* In2Ga2SeSTe2, sheet: rSCAN (remark: doubtful: it includes the strain energy of another functional's geometry) enthalpy of mixing from the two-dimensional end members InGaSeTe and InGaSTe of the same structure type -0.688 meV/atom
* tetragonal potassium tetrafluorogallate(100) surface in I4̄m2, slab thickness = 14.9 Å: LDA electron affinity 4.5 eV
* tetragonal Fe1 Ni1 Pt2 in P4/mmm, Cu_Ni defect, 1/8 substitution: LDA (remark: not the ground state) cell length a 3.788 Å, c lattice constant 3.588 Å, mean dopant–neighbour distance over the 12 closest atoms 2.645 Å, per-atom volume change ΔV/V0 0.251 %
* Bi3SbSe6, sheet: PBE+D3(BJ) (remark: doubtful) ionization potential 5.7 eV
* germanium monotelluride, isolated sheet: GGA-PBE (remark: doubtful) average electron effective mass 0.13 m_0
* cubic argentous oxide(111) surface, slab thickness = 10.9 Å: PBE+D3(BJ) ionization potential 4.9 eV
* Bi1 Sb1 Se1 Te2, isolated sheet: revPBE+D3(BJ) (remark: doubtful: it includes the strain energy of another functional's geometry) formation energy from the elements -0.1 eV atom⁻¹
* RuCoNi in P3m1: MACE-MPA-0 (machine-learned potential) C44 113.4 GPa, VRH Poisson's ratio 0.269, speed of sound (longitudinal, polycrystalline) 6.300 km/s, polycrystalline transverse sound velocity 3.541 km/s, ΘD (elastic) 509.6 K
* monoclinic C2 Nb1 Ta1(100) surface in C2/m, slab thickness = 11.1 Å: GGA-PBEsol mean nearest-neighbour distance 2.160 Å, distance between the top and bottom atomic planes of the slab 9.020 Å, minimum atomic pair distance r_min 2.081 Å
* trigonal Al2 N1 P1 in P3m1: GGA-PBEsol (remark: doubtful: it includes the strain energy of another functional's geometry) formation energy from the elements -0.7 eV atom⁻¹
* NiAs-type aluminium phosphide, Te_P defect, biaxial ε∥ = -0.5% on (0001), doping level 1/36: GGA-PBEsol cell length a 3.552 Å, c lattice constant 5.816 Å, mean dopant–neighbour distance over the 6 closest atoms 2.720 Å, per-atom volume change ΔV/V0 0.754 %
* hexagonal trilithium phosphide(112̄0) surface in P6₃/mmc, slab thickness = 10.6 Å: rev-vdW-DF2 (remark: doubtful: it includes the strain energy of another functional's geometry) E_surf 0.9 J/m²
* tetragonal As1 Be1 Li1(001) surface in P4/nmm, slab thickness = 18.2 Å: LDA mean nearest-neighbour distance 2.408 Å, distance between the top and bottom atomic planes of the slab 16.12 Å, minimum atomic pair distance r_min 2.297 Å
* Ge4 S3 Se1, isolated sheet: GGA-PBE mean nearest-neighbour distance 2.440 Å, thickness d from the bottommost to the topmost atom 2.522 Å, cell length a 7.540 Å, cell length b 8.689 Å, mean separation ⟨d⟩ between selenium and its 3 closest neighbors 2.600 Å, mean separation ⟨d⟩ between sulfur and its 3 closest neighbors 2.468 Å
* orthorhombic Co2 Mn1 Ni1 in Pmm2: MEAM (force field) (remark: without LO-TO splitting) highest Γ-point phonon frequency 286 cm⁻¹
* rhombohedral Ge2 Pb1 Si1(112̄0) surface in R3m, slab thickness = 8.5 Å: LDA (remark: doubtful: it includes the strain energy of another functional's geometry) E_surf 0.8 J/m²